First-principles data

Within ωB97M-V//ωB97X-D3(BJ), the gas-phase dissociative ionization e⁻ + IrCp(CO)(PF3) → IrCp(PF3)⁺ + CO + 2 e⁻ (remark: not checked against measurements; far from the other functionals) is found to have a thermochemical threshold energy at 0 K of 9.79 eV.

Within r2SCAN-D4//ωB97X-D3(BJ), the gas-phase ion-pair formation e⁻ + Hf(SiMe3)(OMe)3 → Hf(OMe)3⁺ + SiMe3⁻ + e⁻ (remark: not checked against measurements) is found to have a thermochemical threshold energy at 0 K of 7.89 eV.

Within r2SCAN-D4//ωB97X-D3(BJ), the gas-phase dissociative ionization e⁻ + GeMe(NMe2) → GeMe⁺ + NMe2 + 2 e⁻ (remark: not checked against measurements) is found to have a thermochemical threshold energy at 0 K of 10.25 eV.

Within PBE0-D3(BJ)//ωB97X-D3(BJ), the gas-phase dissociative electron attachment e⁻ + SnMe3(CH2tBu) → SnMe2(CH2tBu) + CH3⁻ (remark: not checked against measurements) is found to have a thermochemical threshold energy at 0 K of 2.93 eV.

Within CCSD(T)//ωB97X-D3(BJ), the reaction PtS₂(g) + e⁻ → PtS⁺(g) + S(g) + 2e⁻ (remark: not checked against measurements; a large triples correction) is found to have a thermochemical threshold energy at 0 K of 12.79 eV.

the gas-phase dissociative electron attachment e⁻ + AlMe(OtBu) → AlMe + OtBu⁻ was studied in ωB97M-V//ωB97X-D3(BJ) (remark: not checked against measurements), where its thermochemical threshold energy at 0 K equals 1.51 eV.

the gas-phase dissociative electron attachment e⁻ + Nb(vinyl)Cl4 → Nb(vinyl)Cl3 + Cl⁻ was studied in B2GP-PLYP-D3(BJ)//ωB97X-D3(BJ) (remark: not checked against measurements), where its thermochemical threshold energy at 0 K equals -0.29 eV.

the gas-phase dissociative ionization e⁻ + SiMe3(nPr) → SiMe3⁺ + nPr + 2 e⁻ was studied in CCSD(T)//ωB97X-D3(BJ) (remark: not checked against measurements), where its thermochemical threshold energy at 0 K equals 10.07 eV.

the gas-phase dissociative ionization e⁻ + Sn(OtBu)2 → Sn(OtBu) + OtBu⁺ (rearranged) + 2 e⁻ was studied in PBE0-D3(BJ)//ωB97X-D3(BJ) (remark: not checked against measurements), where its thermochemical threshold energy at 0 K equals 9.32 eV.

Within B2GP-PLYP-D3(BJ)//ωB97X-D3(BJ), the gas-phase dissociative ionization e⁻ + MgCl(OMe) → MgCl⁺ + OCH3 + 2 e⁻ (remark: not checked against measurements) is found to have a thermochemical threshold energy at 0 K of 11.78 eV.

Within CCSD(T)//ωB97X-D3(BJ), the gas-phase DEA reaction GeHF₃ + e⁻ → GeHF₂ + F⁻ (remark: not checked against measurements) is found to have a thermochemical threshold energy at 0 K of 2.25 eV.

Within ωB97M-V//ωB97X-D3(BJ), the gas-phase ion-pair formation e⁻ + EtCHO → CH3CH2CO⁺ + H⁻ + e⁻ (parent molecule: propanal) (remark: not checked against measurements) is found to have a thermochemical threshold energy at 0 K of 9.73 eV.

the gas-phase dissociative electron attachment e⁻ + SiF3(OSiH3) → SiF3 + SiH3O⁻ was studied in r2SCAN-D4//ωB97X-D3(BJ) (remark: not checked against measurements), where its thermochemical threshold energy at 0 K equals 2.77 eV.

Within ωB97M-V//ωB97X-D3(BJ), the gas-phase dissociative ionization e⁻ + Ti(MeCp)F3 → TiF3⁺ + MeCp + 2 e⁻ (remark: not checked against measurements) is found to have a thermochemical threshold energy at 0 K of 12.47 eV.

Within CCSD(T)//ωB97X-D3(BJ), the reaction IrF₃Cl(g) + e⁻ → IrF₂Cl⁺(g) + F(g) + 2e⁻ (remark: not checked against measurements; a ground state's spin is unsure) is found to have a thermochemical threshold energy at 0 K of 13.86 eV.

the dissociative (e,2e) reaction of gas-phase GeCl₂Br₂ leading to neutral GeCl₂Br and the Br⁺ ion was studied in ωB97M-V//ωB97X-D3(BJ) (remark: not checked against measurements), where its thermochemical threshold energy at 0 K equals 14.76 eV.

Within PBE0-D3(BJ)//ωB97X-D3(BJ), the gas-phase dissociative electron attachment e⁻ + GeMe2Cl2 → GeMe2Cl⁻ + Cl (remark: not checked against measurements) is found to have a thermochemical threshold energy at 0 K of 2.32 eV.

the gas-phase electron-impact dissociative ionization e + ScCl₃(AsH₃) → ScCl₃⁺ + AsH₃ + 2e was studied in B2GP-PLYP-D3(BJ)//ωB97X-D3(BJ) (remark: not checked against measurements), where its thermochemical threshold energy at 0 K equals 11.89 eV.

the gas-phase electron-impact dissociative ionization Ge(SiCl₃)Cl₃ + e⁻ → SiCl₃⁺ + GeCl₃ + 2e⁻ was studied in r2SCAN-D4//ωB97X-D3(BJ) (remark: not checked against measurements), where its thermochemical threshold energy at 0 K equals 10.65 eV.

the dissociative (e,2e) reaction of gas-phase PdF₃ leading to neutral PdF₂ and the F⁺ ion was studied in ωB97M-V//ωB97X-D3(BJ) (remark: not checked against measurements; a ground state's spin is unsure), where its thermochemical threshold energy at 0 K equals 19.19 eV.

Within PBE0-D3(BJ)//ωB97X-D3(BJ), the gas-phase dissociative ionization e⁻ + NHEt → MeCH=NH + H⁺ + 2 e⁻ (parent molecule: ethylaminyl radical) (remark: not checked against measurements) is found to have a thermochemical threshold energy at 0 K of 14.85 eV.

the gas-phase DEA reaction C₂HF + e⁻ → C₂H⁻ + F (parent molecule: fluoroacetylene) was studied in PBE0-D3(BJ)//ωB97X-D3(BJ) (remark: not checked against measurements), where its thermochemical threshold energy at 0 K equals 2.73 eV.

Within ωB97M-V//ωB97X-D3(BJ), the gas-phase ion-pair formation e⁻ + SiClBrI2 → SiClI2⁺ + Br⁻ + e⁻ (remark: not checked against measurements) is found to have a thermochemical threshold energy at 0 K of 7.80 eV.

Within B2GP-PLYP-D3(BJ)//ωB97X-D3(BJ), the gas-phase ion-pair formation e⁻ + Si(CH2SiMe3)F3 → Si(CH2SiMe3)F2⁺ (rearranged) + F⁻ + e⁻ (remark: not checked against measurements) is found to have a thermochemical threshold energy at 0 K of 9.17 eV.